[HSE06] monoclinic Cs3UBr2Cl6 [C2/m]: sizes of the largest moments within atomic spheres (U) = 1.07 μB
[r²SCAN] YPd2Bi [Fm-3m]: states at Fermi level with spin-orbit coupling = 0.25 per eV per atom